First-principles data

Compound & Case & Theory & Remark & Result \\
\hline
(101) face of alpha-cristobalite SiO₂ carrying 4.9 hydroxyls per square nanometre as single silanols & N atom (in C8H23HfN4; bonded to 2 C and Hf; one of 2 alike) of the adsorbed product of the step O-Hf(NEtMe)3* + Me2NNH2 → O-Hf(NEtMe)2(NHNMe2)* + HNEtMe (earlier: Hf(NEtMe)4 binds at O-H and loses NEtMe as HNEtMe), coverage 0.61 per nm² & r2SCAN+rVV10 & the product may have lower forms & minimum N–C bond length 1.45 angstrom; d_max(N–C) 1.46 angstrom; N–Hf bond length 2.03 angstrom; height above the topmost non-hydrogen atom of the adsorbate-free surface 2.6 angstrom \\
bare NiAl(110) & N atom (bonded to 2 C and Si, and to Al of the surface; one of 2 alike) of intact adsorbed SiH(NMe2)3, coverage 1.08 per nm² & r2SCAN+rVV10 & at best metastable, as a reacted form is lower & minimum N–C bond length 1.48 angstrom; d_max(N–C) 1.49 angstrom; N–Si bond length 1.78 angstrom; bond length between adsorbate N and surface Al 2.28 angstrom; height above the topmost non-hydrogen atom of the adsorbate-free surface 2.5 angstrom \\
amorphous Al₂O₃ surface at a coverage of 7.2 F atoms per nm² & N atom (bonded to 2 C, and to Al of the surface) of intact adsorbed pyridine, coverage 0.90 per nm² & r2SCAN+rVV10 & one small patch, and a learned potential made the glass; the surface is metastable, as it has a lower form & minimum N–C bond length 1.34 angstrom; d_max(N–C) 1.35 angstrom; bond length between adsorbate N and surface Al 1.99 angstrom; height above the topmost non-hydrogen atom of the adsorbate-free surface 0.2 angstrom \\
TiN(111) covered by 2/3 ML O + 1/3 ML OH, both on the N sites that continue the bulk lattice & N atom (in C6H19N2Si, which has no bond to the surface; bonded to 2 C and Si) of reacted SiMe2(NMe2)2 (turned into C6H19N2Si (with H from the slab, with no bond to the surface)), coverage 1.08 per nm² & r2SCAN+rVV10 & an idealized termination; other products may be lower & minimum N–C bond length 1.45 angstrom; d_max(N–C) 1.46 angstrom; N–Si bond length 1.70 angstrom; height above the topmost non-hydrogen atom of the adsorbate-free surface 3.7 angstrom \\